Simulation summary

r²SCAN+rVV10 gives a slab model of the orthorhombic Pca21 ZrO₂ (001) surface (free-standing, 8 cation layers) (polar axis c, with 1 × (OH⁻ added on the positive face and H⁺ added on the negative face) per 27 Å² cell) (remark: not checked against measurements) an average cation Bader charge in cation layer 1 (counted from the positive polar surface) of 2.64 e, an average cation Bader charge in cation layer 2 (counted from the positive polar surface) of 2.68 e, an average cation Bader charge in cation layer 3 (counted from the positive polar surface) of 2.68 e, an average cation Bader charge in cation layer 4 (counted from the positive polar surface) of 2.68 e, an average cation Bader charge in cation layer 5 (counted from the positive polar surface) of 2.68 e and an average cation Bader charge in cation layer 6 (counted from the positive polar surface) of 2.68 e.
r²SCAN+rVV10 gives a free-standing (100) film of 12 cation layers cut from tetragonal (P42/nmc) Hf0.5Zr0.5O2 (indexed on a 3.6 × 3.6 × 5.2 Å cell, Hf and Zr in alternate planes, bare) (remark: not checked against measurements; it may have no barrier to the lower form; only metastable) an average cation Bader charge in cation layer 1 (counted from the surface with the higher vacuum level) of 2.61 e, an average cation Bader charge in cation layer 2 (counted from the surface with the higher vacuum level) of 2.65 e, an average cation Bader charge in cation layer 3 (counted from the surface with the higher vacuum level) of 2.68 e, an average cation Bader charge in cation layer 4 (counted from the surface with the higher vacuum level) of 2.68 e, an average cation Bader charge in cation layer 5 (counted from the surface with the higher vacuum level) of 2.68 e and an average cation Bader charge in cation layer 6 (counted from the surface with the higher vacuum level) of 2.68 e.
r²SCAN+rVV10 gives a substrate-free HfO₂ film 8 cation layers thick, cut parallel to the (112) plane of the tetragonal P42/nmc crystal (indexed on a 3.6 × 3.6 × 5.2 Å cell, with 5 H2O taken up on each face per 36 Å² cell) (remark: not checked against measurements; the film left that phase as it relaxed, and what it became depends on the search) a ⟨q_Bader⟩ of cations in cation layer 1 (surface layer = 1, average of both faces) of 2.68 e, a ⟨q_Bader⟩ of cations in cation layer 2 (surface layer = 1, average of both faces) of 2.66 e, a ⟨q_Bader⟩ of cations in cation layer 3 (surface layer = 1, average of both faces) of 2.66 e and a ⟨q_Bader⟩ of cations in cation layer 4 (surface layer = 1, average of both faces) of 2.66 e.
r²SCAN+rVV10 gives a freestanding (0001)-oriented film of wurtzite AlN (P63mc, 6 cation layers thick) (2×2 cell, with 2 × (Cl⁻ added on the positive face and H⁺ added on the negative face) per 33 Å² cell) (remark: not checked against measurements) an average cation Bader charge in cation layer 1 (counted from the positive polar surface) of 2.41 e, an average cation Bader charge in cation layer 2 (counted from the positive polar surface) of 2.42 e, an average cation Bader charge in cation layer 3 (counted from the positive polar surface) of 2.42 e, an average cation Bader charge in cation layer 4 (counted from the positive polar surface) of 2.42 e, an average cation Bader charge in cation layer 5 (counted from the positive polar surface) of 2.42 e and an average cation Bader charge in cation layer 6 (counted from the positive polar surface) of 2.42 e.